Calculated properties

Calculations on AlN(10-10) [P63mc]/HfGeO4(001) [I41/a] with r2SCAN+rVV10 with HSE06 band edges yield a valence offset (film less substrate) of 2.11 eV and a conduction offset (film less substrate) of 1.51 eV.